DFT results

Ni3B (Pnma), (021) surface, no spin | GGA-PBEsol | E_vac − E_F 5.07 eV
YSn2 (Cmcm), (130) surface | r²SCAN | E_vac − E_F 3.94 eV
AgBi2Te4(0001) (R-3m, rhombohedral) | r2SCAN+rVV10 | E_vac − E_F 5.33 eV
UReB4 (Pbam), (041) surface | r2SCAN+rVV10 | E_vac − E_F 4.03 eV
Mn3Al5(116) (I4/mmm, tetragonal) | r²SCAN | E_vac − E_F 4.44 eV
pyrite-type RhTe2(210) | r²SCAN | E_vac − E_F 4.76 eV
TaNiP(012) (Pnma, orthorhombic), NSP calculation | r²SCAN | E_vac − E_F 4.34 eV
Y2NiGaGe5 (Amm2), (110) surface, no spin | r²SCAN | E_vac − E_F 3.93 eV
PtCu6(10-10) (R-3m, rhombohedral) | r²SCAN | E_vac − E_F 4.80 eV
Mo4N3 (P63/mmc), (20-21) surface | r²SCAN | E_vac − E_F 4.83 eV
Hf8C2O (C2/m), (111) surface | r²SCAN | E_vac − E_F 3.39 eV
V6MnGa(0001) (R-3m, rhombohedral) | r²SCAN | E_vac − E_F 4.41 eV